Calculations on Eu₃LaSi₄ (space group Pmm2, #25) with DFT (r2SCAN) yield a principal EFG component V_zz at the La site of -1.68 ×10²¹ V/m², a lanthanum electric field gradient (EFG) asymmetry parameter of 0.31, an absolute value of the nuclear quadrupole coupling constant of lanthanum of 8.35 MHz and a highest La NQR frequency of 1.77 MHz.
Calculations on InHfMg₂ (space group P4/mmm, #123) with DFT (r2SCAN) yield a principal EFG component V_zz at the Mg site of 1.52 ×10²¹ V/m², a magnesium electric field gradient (EFG) asymmetry parameter of 0.51, an absolute value of the nuclear quadrupole coupling constant of magnesium of 7.31 MHz, a highest Mg NQR frequency of 2.10 MHz, a principal EFG component V_zz at the Hf site of 3.00 ×10²¹ V/m² and a hafnium electric field gradient (EFG) asymmetry parameter of 0.00.
With r²SCAN+rVV10, we obtain for CuTlRbI₃ (space group Cmcm, #63) a principal EFG component V_zz at the Rb site of -0.56 ×10²¹ V/m², a rubidium electric field gradient (EFG) asymmetry parameter of 0.54, an absolute value of the nuclear quadrupole coupling constant of rubidium of 1.82 MHz, a highest Rb NQR frequency of 0.952 MHz, a principal EFG component V_zz at the Tl site of -5.10 ×10²¹ V/m² and a thallium electric field gradient (EFG) asymmetry parameter of 0.39.
With r²SCAN+rVV10, we obtain for Bi₃Sr₂Ba₃ (space group P6₃/mcm, #193) a principal EFG component V_zz at the Ba site of -7.14 ×10²¹ V/m², a barium electric field gradient (EFG) asymmetry parameter of 0.35, an absolute value of the nuclear quadrupole coupling constant of barium of 40.8 MHz, a highest Ba NQR frequency of 20.8 MHz, a principal EFG component V_zz at the Sr site of 0.95 ×10²¹ V/m² and a strontium electric field gradient (EFG) asymmetry parameter of 0.00.
With DFT (r2SCAN), we obtain for SnPt₉Zr₂ (space group P4/mmm, #123) a principal EFG component V_zz at the Zr site of 0.02 ×10²¹ V/m², a principal EFG component V_zz at the Sn site of 1.89 ×10²¹ V/m² and a tin electric field gradient (EFG) asymmetry parameter of 0.00.
Calculations on Sr5Ga2Sb (space group I4/mcm) with DFT (r2SCAN) yield a principal EFG component V_zz at the Ga site of 4.16 ×10²¹ V/m², a gallium electric field gradient (EFG) asymmetry parameter of 0.65, an absolute value of the nuclear quadrupole coupling constant of gallium of 17.2 MHz, a highest Ga NQR frequency of 9.18 MHz, a principal EFG component V_zz at the Sb site of 3.03 ×10²¹ V/m² and an antimony electric field gradient (EFG) asymmetry parameter of 0.00.
Calculations on Co₃FeZr₂ (space group R3̄m, #166) with DFT (r2SCAN) yield a principal EFG component V_zz at the Co site of -3.70 ×10²¹ V/m², a cobalt electric field gradient (EFG) asymmetry parameter of 0.20, an absolute value of the nuclear quadrupole coupling constant of cobalt of 37.6 MHz and a highest Co NQR frequency of 8.02 MHz.
Calculations on InNi₂Ba (space group Pmma, #51) with DFT (r2SCAN) yield a principal EFG component V_zz at the Ba site of 2.56 ×10²¹ V/m², a barium electric field gradient (EFG) asymmetry parameter of 0.81, an absolute value of the nuclear quadrupole coupling constant of barium of 14.6 MHz, a highest Ba NQR frequency of 8.05 MHz, a principal EFG component V_zz at the In site of -12.5 ×10²¹ V/m² and an indium electric field gradient (EFG) asymmetry parameter of 0.30.
With r²SCAN+rVV10, we obtain for ScGeTe₃ (space group P2₁/m, #11) a principal EFG component V_zz at the Sc site of -0.97 ×10²¹ V/m², a scandium electric field gradient (EFG) asymmetry parameter of 0.11, an absolute value of the nuclear quadrupole coupling constant of scandium of 5.16 MHz, a highest Sc NQR frequency of 1.10 MHz, a principal EFG component V_zz at the Ge site of 2.98 ×10²¹ V/m² and a germanium electric field gradient (EFG) asymmetry parameter of 0.05.
Calculations on Sn₃Te₂S (space group C2/c, #15) with r²SCAN+rVV10 yield a principal EFG component V_zz at the S site of 3.09 ×10²¹ V/m², a sulfur electric field gradient (EFG) asymmetry parameter of 0.15, an absolute value of the nuclear quadrupole coupling constant of sulfur of 5.18 MHz and a highest S NQR frequency of 2.60 MHz.
Calculations on InTl₂CsF₆ (space group R3̄m, #166) with DFT (r2SCAN) yield a principal EFG component V_zz at the In site of 4.51 ×10²¹ V/m², an indium electric field gradient (EFG) asymmetry parameter of 0.00, an absolute value of the nuclear quadrupole coupling constant of indium of 84.3 MHz, a highest In NQR frequency of 14.0 MHz, a principal EFG component V_zz at the F site of 6.00 ×10²¹ V/m² and a fluorine electric field gradient (EFG) asymmetry parameter of 0.21.
With DFT (r2SCAN), we obtain for Ni₆WTa (space group Pmm2, #25) a principal EFG component V_zz at the Ta site of 8.63 ×10²¹ V/m², a tantalum electric field gradient (EFG) asymmetry parameter of 0.16, an absolute value of the nuclear quadrupole coupling constant of tantalum of 661 MHz, a highest Ta NQR frequency of 141 MHz, a principal EFG component V_zz at the W site of 8.47 ×10²¹ V/m² and a tungsten electric field gradient (EFG) asymmetry parameter of 0.73.
With DFT (r2SCAN), we obtain for Sn₄Ir₃NiSr₂ (space group P4̄m2, #115) a principal EFG component V_zz at the Sr site of 2.47 ×10²¹ V/m², a strontium electric field gradient (EFG) asymmetry parameter of 0.54, an absolute value of the nuclear quadrupole coupling constant of strontium of 18.2 MHz, a highest Sr NQR frequency of 2.96 MHz, a principal EFG component V_zz at the Ni site of 1.37 ×10²¹ V/m² and a nickel electric field gradient (EFG) asymmetry parameter of 0.00.
With DFT (r2SCAN), we obtain for PdRh₂Sb (space group P4/mmm, #123) a principal EFG component V_zz at the Rh site of -6.53 ×10²¹ V/m², a rhodium electric field gradient (EFG) asymmetry parameter of 0.07, a principal EFG component V_zz at the Pd site of -6.17 ×10²¹ V/m², a palladium electric field gradient (EFG) asymmetry parameter of 0.00, an absolute value of the nuclear quadrupole coupling constant of palladium of 98.5 MHz and a highest Pd NQR frequency of 29.6 MHz.
Calculations on NbTaAg₂O₆ (space group P4/mmm, #123) with DFT (r2SCAN) yield a principal EFG component V_zz at the Ag site of 0.00 ×10²¹ V/m², a principal EFG component V_zz at the Ta site of 0.074 ×10²¹ V/m², a tantalum electric field gradient (EFG) asymmetry parameter of 0.00, an absolute value of the nuclear quadrupole coupling constant of tantalum of 5.66 MHz, a highest Ta NQR frequency of 1.21 MHz and a principal EFG component V_zz at the Nb site of -0.011 ×10²¹ V/m².
Calculations on UH₂Cl₂ (space group R3̄m, #166) with r²SCAN+rVV10 yield a principal EFG component V_zz at the H site of -0.59 ×10²¹ V/m², a hydrogen electric field gradient (EFG) asymmetry parameter of 0.04, an absolute value of the nuclear quadrupole coupling constant of hydrogen of 0.041 MHz, a highest H NQR frequency of 0.031 MHz, a principal EFG component V_zz at the Cl site of 1.20 ×10²¹ V/m² and a chlorine electric field gradient (EFG) asymmetry parameter of 0.23.
Calculations on ScBeTlS₃ (space group Cmcm, #63) with DFT (r2SCAN) yield a principal EFG component V_zz at the Sc site of 1.94 ×10²¹ V/m², a scandium electric field gradient (EFG) asymmetry parameter of 0.19, an absolute value of the nuclear quadrupole coupling constant of scandium of 10.3 MHz and a highest Sc NQR frequency of 2.21 MHz.
Calculations on GdSbTe₃ (space group R3m, #160) with r²SCAN+rVV10 yield a principal EFG component V_zz at the Gd site of -0.04 ×10²¹ V/m², a gadolinium electric field gradient (EFG) asymmetry parameter of 0.39, an absolute value of the nuclear quadrupole coupling constant of gadolinium of 1.24 MHz, a highest Gd NQR frequency of 0.635 MHz, a principal EFG component V_zz at the Sb site of -1.28 ×10²¹ V/m² and an antimony electric field gradient (EFG) asymmetry parameter of 0.02.
Calculations on Rh₅FeMg₄ (space group P4/mmm, #123) with DFT (r2SCAN) yield a principal EFG component V_zz at the Fe site of -0.41 ×10²¹ V/m² and an iron electric field gradient (EFG) asymmetry parameter of 0.00.
With r²SCAN+U, we obtain for Cu₃YO₄ (space group Pm3̄n, #223) a principal EFG component V_zz at the Y site of 0.00 ×10²¹ V/m², a principal EFG component V_zz at the Cu site of 5.21 ×10²¹ V/m², a copper electric field gradient (EFG) asymmetry parameter of 0.00, an absolute value of the nuclear quadrupole coupling constant of copper of 27.7 MHz, a highest Cu NQR frequency of 13.8 MHz and a principal EFG component V_zz at the O site of -5.26 ×10²¹ V/m².
With DFT (r2SCAN), we obtain for layered perovskite MgRb₂F₄ a principal EFG component V_zz at the Rb site of 0.25 ×10²¹ V/m², a rubidium electric field gradient (EFG) asymmetry parameter of 0.00, an absolute value of the nuclear quadrupole coupling constant of rubidium of 0.814 MHz, a highest Rb NQR frequency of 0.407 MHz, a principal EFG component V_zz at the Mg site of -0.78 ×10²¹ V/m² and a magnesium electric field gradient (EFG) asymmetry parameter of 0.00.
With DFT (r2SCAN), we obtain for fct PtCo a principal EFG component V_zz at the Co site of -5.28 ×10²¹ V/m², a cobalt electric field gradient (EFG) asymmetry parameter of 0.00, an absolute value of the nuclear quadrupole coupling constant of cobalt of 53.6 MHz and a highest Co NQR frequency of 11.5 MHz.
With DFT (r2SCAN), we obtain for Cr₃InS₅ (space group C2/m, #12) a principal EFG component V_zz at the In site of -2.97 ×10²¹ V/m², an indium electric field gradient (EFG) asymmetry parameter of 0.77, an absolute value of the nuclear quadrupole coupling constant of indium of 55.4 MHz and a highest In NQR frequency of 8.78 MHz.
With DFT (r2SCAN), we obtain for PmLiSe₂ (space group R3̄m, #166) a principal EFG component V_zz at the Li site of 0.021 ×10²¹ V/m², a lithium electric field gradient (EFG) asymmetry parameter of 0.00, an absolute value of the nuclear quadrupole coupling constant of lithium of 0.020 MHz, a highest Li NQR frequency of 0.010 MHz, a principal EFG component V_zz at the Se site of -0.52 ×10²¹ V/m² and a selenium electric field gradient (EFG) asymmetry parameter of 0.00.